Computed values

| compound | symmetry | case | functional | remark | result |
|---|---|---|---|---|---|
| Hg4STe3 | P-43m | - | GGA-PBEsol | - | G_Hill 11.42 GPa; E_Hill 31.59 GPa; C11 55.64 GPa; C12 39.99 GPa; C44 14.71 GPa; Poisson's ratio (Voigt–Reuss–Hill average) 0.384 |
| Ba2Fe2OSe2Br2 | I4/mmm, tetragonal | - | CHGNet 0.3.0 (machine-learned potential) | doubtful: the cell is unstable against strain in DFT | G_Hill 12.48 GPa; E_Hill 34.44 GPa; C11 57.34 GPa; C12 50.16 GPa; C13 36.07 GPa; C33 69.08 GPa |
| Mn3FeZn2Al2 | Fmmm | - | MACE-MPA-0 (machine-learned potential) | - | G_Hill 66.24 GPa; E_Hill 168.5 GPa; Poisson's ratio (Voigt–Reuss–Hill average) 0.272; longitudinal wave speed cL in a polycrystal 5.758 km s⁻¹; aggregate shear-wave velocity VS 3.222 km s⁻¹; Debye temperature from elastic constants 452.0 K |
| Y6Cu4AgAu | I4/mmm | - | MACE-MPA-0 (machine-learned potential) | - | G_Hill 34.19 GPa; E_Hill 88.34 GPa; C11 118.2 GPa; C12 43.72 GPa; C13 51.09 GPa; C33 108.7 GPa |
| Y2ScInN4 | C2/m | - | GGA-PBEsol | - | G_Hill 108.9 GPa; E_Hill 271.6 GPa; Poisson's ratio (Voigt–Reuss–Hill average) 0.247; longitudinal wave speed cL in a polycrystal 7.208 km s⁻¹; aggregate shear-wave velocity VS 4.175 km s⁻¹ |
| B2GaAl2N5 | I-4m2, tetragonal | - | PET-OMat-S+D3(BJ) (machine-learned potential) | - | G_Hill 159.0 GPa; E_Hill 391.9 GPa; C11 503.7 GPa; C12 44.22 GPa; C13 162.7 GPa; C33 455.0 GPa |
| FePdNi6 | P4/mmm, tetragonal | - | PET-OMat-S (machine-learned potential) | - | G_Hill 84.97 GPa; E_Hill 221.0 GPa; C11 311.6 GPa; C12 86.78 GPa; C13 153.8 GPa; C33 248.2 GPa |
| SrRuAl2 | Cmcm, orthorhombic | - | MACE-MPA-0 (machine-learned potential) | - | G_Hill 30.57 GPa; E_Hill 76.50 GPa; Poisson's ratio (Voigt–Reuss–Hill average) 0.251; longitudinal wave speed cL in a polycrystal 4.524 km s⁻¹; aggregate shear-wave velocity VS 2.608 km s⁻¹; Debye temperature from elastic constants 305.8 K |
| Ir2PdSi2 | P4/mbm | - | PET-OMat-S (machine-learned potential) | - | G_Hill 74.47 GPa; E_Hill 202.3 GPa; C11 341.1 GPa; C12 234.1 GPa; C13 129.0 GPa; C33 477.6 GPa |
| Fe2InN | P63/mmc | - | SevenNet-0 (machine-learned potential) | - | G_Hill 12.79 GPa; E_Hill 35.79 GPa; C11 100.8 GPa; C12 80.54 GPa; C13 31.81 GPa; C33 73.89 GPa |
| Ti2MoAl | P4/mmm, tetragonal | - | MACE-MPA-0 (machine-learned potential) | - | G_Hill 69.51 GPa; E_Hill 178.5 GPa; C11 233.1 GPa; C12 107.8 GPa; C13 88.05 GPa; C33 208.8 GPa |
| CrZn | P4/nmm | - | MACE-MPA-0 (machine-learned potential) | - | G_Hill 45.91 GPa; E_Hill 114.8 GPa; C11 145.8 GPa; C12 39.02 GPa; C13 63.76 GPa; C33 82.31 GPa |
| AlS2 | P-1, triclinic | - | BEEF-vdW | - | G_Hill 9.37 GPa; E_Hill 23.54 GPa; Poisson's ratio (Voigt–Reuss–Hill average) 0.256 |
| Hf5CN4 | R-3m | - | MACE-MPA-0 (machine-learned potential) | - | G_Hill 150.4 GPa; E_Hill 381.3 GPa; C11 474.5 GPa; C12 173.4 GPa; C13 182.3 GPa; C33 438.6 GPa |
| BiI2 | C2/m, monoclinic | - | PBEsol+D3 | - | G_Hill 11.86 GPa; E_Hill 30.78 GPa; Poisson's ratio (Voigt–Reuss–Hill average) 0.298 |
| CN | Pnnm, orthorhombic | - | WC | - | G_Hill 326.4 GPa; E_Hill 745.3 GPa; Poisson's ratio (Voigt–Reuss–Hill average) 0.142; longitudinal wave speed cL in a polycrystal 15.05 km s⁻¹; aggregate shear-wave velocity VS 9.726 km s⁻¹ |
| TiGeO4 | I-4, tetragonal | - | vdW-DF2 | - | G_Hill 9.89 GPa; E_Hill 22.78 GPa; C11 30.59 GPa; C12 -10.92 GPa; C13 7.66 GPa |
| FePd3Ni4 | I4/mmm, tetragonal | - | PET-OMat-S (machine-learned potential) | - | G_Hill 76.32 GPa; E_Hill 199.7 GPa; C11 241.3 GPa; C12 140.6 GPa; C13 142.9 GPa; C33 225.9 GPa |
| Mo2WAl | P4/mmm, tetragonal | - | PET-MAD-S 1.6 (machine-learned potential) | - | G_Hill 75.35 GPa; E_Hill 201.9 GPa; C11 305.7 GPa; C12 144.2 GPa; C13 184.2 GPa; C33 253.7 GPa |
| Co2Rh2NiAg | Amm2 | - | SevenNet-0 (machine-learned potential) | - | G_Hill 58.37 GPa; E_Hill 159.3 GPa; Poisson's ratio (Voigt–Reuss–Hill average) 0.365; longitudinal wave speed cL in a polycrystal 5.207 km s⁻¹; aggregate shear-wave velocity VS 2.403 km s⁻¹; Debye temperature from elastic constants 339.1 K |
| Mg2InN | R-3m | - | PET-OMat-S (machine-learned potential) | - | G_Hill 30.20 GPa; E_Hill 78.01 GPa; C11 173.2 GPa; C12 61.82 GPa; C13 1.80 GPa; C33 115.0 GPa |
| AgPbSeF | P4/nmm, tetragonal | - | PET-MAD-S 1.6 (machine-learned potential) | - | G_Hill 20.53 GPa; E_Hill 55.22 GPa; C11 94.20 GPa; C12 47.86 GPa; C13 46.98 GPa; C33 69.39 GPa |
| TiTaMoIr | F-43m | - | PET-OMat-S (machine-learned potential) | - | G_Hill 106.9 GPa; E_Hill 276.9 GPa; C11 400.9 GPa; C12 137.4 GPa; C44 92.89 GPa; Poisson's ratio (Voigt–Reuss–Hill average) 0.295 |
| ScZr2In3 | Cmmm, orthorhombic | - | MACE-MPA-0 (machine-learned potential) | - | G_Hill 44.64 GPa; E_Hill 114.2 GPa; Poisson's ratio (Voigt–Reuss–Hill average) 0.280; longitudinal wave speed cL in a polycrystal 4.527 km s⁻¹; aggregate shear-wave velocity VS 2.504 km s⁻¹; Debye temperature from elastic constants 295.4 K |
| FePt3Ni2 | P1, triclinic | P1-type ordering | EAM (force field) | - | G_Hill 50.06 GPa; E_Hill 139.0 GPa; maximum zone-centre phonon frequency ω_max of the modelled cell 254.5 cm^-1; energy relative to the C2/m ordering -1.508 meV per atom; Poisson's ratio (Voigt–Reuss–Hill average) 0.388; longitudinal wave speed cL in a polycrystal 4.069 km s⁻¹ |
| NiCuAl4 | C2/m, monoclinic | - | PET-OMat-S (machine-learned potential) | - | G_Hill 40.22 GPa; E_Hill 107.4 GPa; Poisson's ratio (Voigt–Reuss–Hill average) 0.335; longitudinal wave speed cL in a polycrystal 5.944 km s⁻¹; aggregate shear-wave velocity VS 2.962 km s⁻¹; Debye temperature from elastic constants 411.6 K |
| Cd2SO4 | P2/c, monoclinic | - | MACE-MPA-0+D3(BJ) (machine-learned potential) | doubtful | G_Hill 14.84 GPa; E_Hill 39.82 GPa; Poisson's ratio (Voigt–Reuss–Hill average) 0.341 |
| CaS2 | Pna21, orthorhombic | - | rev-vdW-DF2 | - | G_Hill 21.73 GPa; E_Hill 57.07 GPa; Poisson's ratio (Voigt–Reuss–Hill average) 0.313; longitudinal wave speed cL in a polycrystal 5.551 km s⁻¹; aggregate shear-wave velocity VS 2.895 km s⁻¹ |
| Sr3PbH2 | Cmcm | on the lattice of Ca3PbH2 | r²SCAN | - | G_Hill 24.60 GPa; E_Hill 64.88 GPa; Poisson's ratio (Voigt–Reuss–Hill average) 0.319; longitudinal wave speed cL in a polycrystal 3.968 km s⁻¹; aggregate shear-wave velocity VS 2.047 km s⁻¹ |
| Ca7Sb3O2 | I4/mmm | - | MACE-MPA-0 (machine-learned potential) | - | G_Hill 28.62 GPa; E_Hill 69.01 GPa; C11 80.89 GPa; C12 24.26 GPa; C13 21.22 GPa; C33 60.46 GPa |
| Hf3TiRh4Si4 | Cc, monoclinic | - | PET-OMAD-S (machine-learned potential) | - | G_Hill 85.97 GPa; E_Hill 222.5 GPa; maximum zone-centre phonon frequency ω_max of the modelled cell 400.0 cm^-1; energy relative to the Pm ordering 1.204 meV per atom; Poisson's ratio (Voigt–Reuss–Hill average) 0.294; longitudinal wave speed cL in a polycrystal 5.389 km s⁻¹ |
| Rh5Ni3 | Cmmm, orthorhombic | - | MACE-MPA-0 (machine-learned potential) | - | G_Hill 106.4 GPa; E_Hill 277.0 GPa; Poisson's ratio (Voigt–Reuss–Hill average) 0.301; longitudinal wave speed cL in a polycrystal 5.868 km s⁻¹; aggregate shear-wave velocity VS 3.129 km s⁻¹; Debye temperature from elastic constants 440.5 K |